Simulation summary

LAK predicts that bcc Cs (structure optimized with r2SCAN) has a product of bulk resistivity and electron mean free path, ρ₀λ, for constant mean free path of 31.4 ×10⁻¹⁶ Ω m².
GGA-PBEsol predicts that Pt3Bi2S2 (space group I213) (r2SCAN structure) has a product of bulk resistivity and electron mean free path, ρ₀λ, for constant mean free path of 36.3 ×10⁻¹⁶ Ω m².
HSE06 predicts that LaCoAl4 (space group Pmma) (r2SCAN structure, axes b < c < a) has a ρ₀λ product along a (constant mean free path approximation) of 75.4 ×10⁻¹⁶ Ω m², a ρλ along the b axis at constant λ of 103 ×10⁻¹⁶ Ω m², a resistivity–mean free path product for transport along c, constant-λ approximation of 65.9 ×10⁻¹⁶ Ω m² and a resistivity × mean free path (constant MFP, based on direction-averaged conductivity) of 78.6 ×10⁻¹⁶ Ω m².
HSE06 predicts that Y<sub>2</sub>Ru<sub>3</sub>Ge<sub>5</sub> (space group #72) (r²SCAN geometry, c < a < b setting) (remark: this method found a gap on its coarse mesh, which may be false) has a ρ₀λ product along a (constant mean free path approximation) of 86.0 ×10⁻¹⁶ Ω m², a ρλ along the b axis at constant λ of 321 ×10⁻¹⁶ Ω m², a resistivity–mean free path product for transport along c, constant-λ approximation of 48.5 ×10⁻¹⁶ Ω m² and a resistivity × mean free path (constant MFP, based on direction-averaged conductivity) of 84.8 ×10⁻¹⁶ Ω m².
r2SCAN with spin–orbit coupling predicts that Hf<sub>5</sub>Ge<sub>3</sub> (space group #193) (structure optimized with r2SCAN) has a ρ₀λ product along a (constant mean free path approximation) of 32.7 ×10⁻¹⁶ Ω m², a resistivity–mean free path product for transport along c, constant-λ approximation of 15.9 ×10⁻¹⁶ Ω m² and a resistivity × mean free path (constant MFP, based on direction-averaged conductivity) of 24.2 ×10⁻¹⁶ Ω m².
LAK gives fcc Ca (space group #225) (remark: not checked against measurements) a product of bulk resistivity and electron mean free path, ρ₀λ, for constant mean free path of 14.1 ×10⁻¹⁶ Ω m².
GGA-PBEsol predicts that Li<sub>2</sub>ZnSi (space group #194) (structure optimized with r2SCAN) has a ρ₀λ product along a (constant mean free path approximation) of 28.8 ×10⁻¹⁶ Ω m², a resistivity–mean free path product for transport along c, constant-λ approximation of 122 ×10⁻¹⁶ Ω m² and a resistivity × mean free path (constant MFP, based on direction-averaged conductivity) of 38.6 ×10⁻¹⁶ Ω m².
r2SCAN with spin–orbit coupling predicts that LuSn<sub>2</sub> (space group #63) (r²SCAN geometry, c < a < b setting) has a ρ₀λ product along a (constant mean free path approximation) of 16.3 ×10⁻¹⁶ Ω m², a ρλ along the b axis at constant λ of 19.3 ×10⁻¹⁶ Ω m², a resistivity–mean free path product for transport along c, constant-λ approximation of 11.9 ×10⁻¹⁶ Ω m² and a resistivity × mean free path (constant MFP, based on direction-averaged conductivity) of 15.2 ×10⁻¹⁶ Ω m².
LAK predicts that Sc2MgGa2 (space group P4/mbm) (r2SCAN structure) has a ρ₀λ product along a (constant mean free path approximation) of 21.0 ×10⁻¹⁶ Ω m², a resistivity–mean free path product for transport along c, constant-λ approximation of 11.3 ×10⁻¹⁶ Ω m² and a resistivity × mean free path (constant MFP, based on direction-averaged conductivity) of 16.3 ×10⁻¹⁶ Ω m².
r2SCAN with spin–orbit coupling gives Zr<sub>2</sub>CS MAX phase (space group #194) (structure optimized with r2SCAN) a ρ₀λ product along a (constant mean free path approximation) of 24.6 ×10⁻¹⁶ Ω m², a resistivity–mean free path product for transport along c, constant-λ approximation of 51.8 ×10⁻¹⁶ Ω m² and a resistivity × mean free path (constant MFP, based on direction-averaged conductivity) of 29.9 ×10⁻¹⁶ Ω m².
GGA-PBEsol gives Ca<sub>2</sub>Cu<sub>6</sub>P<sub>5</sub> (space group #139) (structure optimized with r2SCAN) a ρ₀λ product along a (constant mean free path approximation) of 23.9 ×10⁻¹⁶ Ω m², a resistivity–mean free path product for transport along c, constant-λ approximation of 41.3 ×10⁻¹⁶ Ω m² and a resistivity × mean free path (constant MFP, based on direction-averaged conductivity) of 27.8 ×10⁻¹⁶ Ω m².
r2SCAN with spin–orbit coupling gives Li<sub>2</sub>Pd<sub>3</sub>B (space group #212) (structure optimized with r2SCAN) a product of bulk resistivity and electron mean free path, ρ₀λ, for constant mean free path of 23.3 ×10⁻¹⁶ Ω m².
r²SCAN predicts that CaCd<sub>2</sub> (space group #74) (r2SCAN-optimized geometry with lattice parameters a < b < c) has a ρ₀λ product along a (constant mean free path approximation) of 15.8 ×10⁻¹⁶ Ω m², a ρλ along the b axis at constant λ of 14.5 ×10⁻¹⁶ Ω m², a resistivity–mean free path product for transport along c, constant-λ approximation of 14.5 ×10⁻¹⁶ Ω m² and a resistivity × mean free path (constant MFP, based on direction-averaged conductivity) of 14.9 ×10⁻¹⁶ Ω m².
HSE06 gives LuB<sub>4</sub> (space group #127) (structure optimized with r2SCAN) a ρ₀λ product along a (constant mean free path approximation) of 42.3 ×10⁻¹⁶ Ω m², a resistivity–mean free path product for transport along c, constant-λ approximation of 18.8 ×10⁻¹⁶ Ω m² and a resistivity × mean free path (constant MFP, based on direction-averaged conductivity) of 29.8 ×10⁻¹⁶ Ω m².
HSE06 predicts that Pd3Pb2As (space group Cmc21) (r2SCAN structure, axes c < b < a) has a ρ₀λ product along a (constant mean free path approximation) of 29.2 ×10⁻¹⁶ Ω m², a ρλ along the b axis at constant λ of 22.2 ×10⁻¹⁶ Ω m², a resistivity–mean free path product for transport along c, constant-λ approximation of 23.5 ×10⁻¹⁶ Ω m² and a resistivity × mean free path (constant MFP, based on direction-averaged conductivity) of 24.6 ×10⁻¹⁶ Ω m².
r2SCAN with spin–orbit coupling gives Ta2Te3 (space group C2/m) (r2SCAN structure, axes b < c < a) (remark: without dispersion, so weakly bound layers or chains may lie too far apart) a resistivity × mean free path (constant MFP, based on direction-averaged conductivity) of 61.3 ×10⁻¹⁶ Ω m².
r2SCAN with spin–orbit coupling gives Li<sub>2</sub>Sr<sub>3</sub> (space group #136) (structure optimized with r2SCAN) (remark: the structure isn't fully relaxed) a ρ₀λ product along a (constant mean free path approximation) of 34.6 ×10⁻¹⁶ Ω m², a resistivity–mean free path product for transport along c, constant-λ approximation of 31.2 ×10⁻¹⁶ Ω m² and a resistivity × mean free path (constant MFP, based on direction-averaged conductivity) of 33.4 ×10⁻¹⁶ Ω m².
r²SCAN predicts that D022 VNi<sub>3</sub> (structure optimized with r2SCAN) has a ρ₀λ product along a (constant mean free path approximation) of 12.4 ×10⁻¹⁶ Ω m², a resistivity–mean free path product for transport along c, constant-λ approximation of 11.4 ×10⁻¹⁶ Ω m² and a resistivity × mean free path (constant MFP, based on direction-averaged conductivity) of 12.0 ×10⁻¹⁶ Ω m².
r2SCAN with spin–orbit coupling predicts that ZrBe<sub>2</sub> (space group #191) (structure optimized with r2SCAN) (remark: the lattice has imaginary phonons at 295 K in one or more functionals) has a ρ₀λ product along a (constant mean free path approximation) of 12.5 ×10⁻¹⁶ Ω m², a resistivity–mean free path product for transport along c, constant-λ approximation of 6.79 ×10⁻¹⁶ Ω m² and a resistivity × mean free path (constant MFP, based on direction-averaged conductivity) of 9.75 ×10⁻¹⁶ Ω m².
r2SCAN with spin–orbit coupling gives YNiIn (space group #189) (structure optimized with r2SCAN) a ρ₀λ product along a (constant mean free path approximation) of 19.5 ×10⁻¹⁶ Ω m², a resistivity–mean free path product for transport along c, constant-λ approximation of 9.33 ×10⁻¹⁶ Ω m² and a resistivity × mean free path (constant MFP, based on direction-averaged conductivity) of 14.3 ×10⁻¹⁶ Ω m².
GGA-PBEsol predicts that AlB2-type ScB2 (space group P6/mmm) (r2SCAN structure) has a ρ₀λ product along a (constant mean free path approximation) of 9.28 ×10⁻¹⁶ Ω m², a resistivity–mean free path product for transport along c, constant-λ approximation of 11.1 ×10⁻¹⁶ Ω m² and a resistivity × mean free path (constant MFP, based on direction-averaged conductivity) of 9.81 ×10⁻¹⁶ Ω m².
GGA-PBEsol predicts that Al<sub>4</sub>Ca (space group #139) (structure optimized with r2SCAN) has a ρ₀λ product along a (constant mean free path approximation) of 14.5 ×10⁻¹⁶ Ω m², a resistivity–mean free path product for transport along c, constant-λ approximation of 33.1 ×10⁻¹⁶ Ω m² and a resistivity × mean free path (constant MFP, based on direction-averaged conductivity) of 17.8 ×10⁻¹⁶ Ω m².
HSE06 gives CsCl-type HfOs (structure optimized with r2SCAN) a product of bulk resistivity and electron mean free path, ρ₀λ, for constant mean free path of 36.2 ×10⁻¹⁶ Ω m².
r²SCAN gives SrAu2Ga2 (space group P4/nmm) (r2SCAN structure) a ρ₀λ product along a (constant mean free path approximation) of 10.7 ×10⁻¹⁶ Ω m², a resistivity–mean free path product for transport along c, constant-λ approximation of 31.3 ×10⁻¹⁶ Ω m² and a resistivity × mean free path (constant MFP, based on direction-averaged conductivity) of 13.7 ×10⁻¹⁶ Ω m².
HSE06 predicts that CaPdAl (space group #57) (r²SCAN geometry, c < a < b setting) has a ρ₀λ product along a (constant mean free path approximation) of 41.2 ×10⁻¹⁶ Ω m², a ρλ along the b axis at constant λ of 14.5 ×10⁻¹⁶ Ω m², a resistivity–mean free path product for transport along c, constant-λ approximation of 21.3 ×10⁻¹⁶ Ω m² and a resistivity × mean free path (constant MFP, based on direction-averaged conductivity) of 21.4 ×10⁻¹⁶ Ω m².
r2SCAN with spin–orbit coupling predicts that Heusler LuCu2In (space group Fm-3m) (r2SCAN structure) has a product of bulk resistivity and electron mean free path, ρ₀λ, for constant mean free path of 13.8 ×10⁻¹⁶ Ω m².
GGA-PBEsol gives ScNi<sub>2</sub>Si<sub>2</sub> (space group #139) (remark: not checked against measurements) a ρ₀λ product along a (constant mean free path approximation) of 11.1 ×10⁻¹⁶ Ω m², a resistivity–mean free path product for transport along c, constant-λ approximation of 6.48 ×10⁻¹⁶ Ω m² and a product of bulk resistivity and electron mean free path, averaged over current directions, with constant mean free path of 8.97 ×10⁻¹⁶ Ω m².
LAK predicts that AuCu3-type LaPb<sub>3</sub> (structure optimized with r2SCAN) has a product of bulk resistivity and electron mean free path, ρ₀λ, for constant mean free path of 10.6 ×10⁻¹⁶ Ω m².
RPBE gives AuCu3-type LuGa<sub>3</sub> (remark: not checked against measurements) a product of bulk resistivity and electron mean free path, ρ₀λ, for constant mean free path of 9.47 ×10⁻¹⁶ Ω m².
r2SCAN with spin–orbit coupling predicts that Lu<sub>3</sub>NiGa<sub>5</sub> (space group #189) (structure optimized with r2SCAN) has a ρ₀λ product along a (constant mean free path approximation) of 30.0 ×10⁻¹⁶ Ω m², a resistivity–mean free path product for transport along c, constant-λ approximation of 26.0 ×10⁻¹⁶ Ω m² and a resistivity × mean free path (constant MFP, based on direction-averaged conductivity) of 28.5 ×10⁻¹⁶ Ω m².
GGA-PBEsol gives Li<sub>2</sub>MgIn (space group #225) (structure optimized with r2SCAN) a product of bulk resistivity and electron mean free path, ρ₀λ, for constant mean free path of 11.4 ×10⁻¹⁶ Ω m².
r2SCAN with spin–orbit coupling gives La3Ga (space group Pm-3m) (r2SCAN structure) (remark: the lattice has imaginary phonons at 295 K in one or more functionals) a product of bulk resistivity and electron mean free path, ρ₀λ, for constant mean free path of 11.2 ×10⁻¹⁶ Ω m².